Calculated properties

With r2SCAN meta-GGA, we obtain for ilmenite-type LiNbO3 (R-3) a ρ_calc of 4.41 g/cc, a ΔE vs. competing phases of 31 meV atom⁻¹ and a cohesive energy E_c of 6.07 eV/atom. In the lab, LiNbO3 (R3c) shows a density of 4644 kg/m³ (single crystal, 277 K).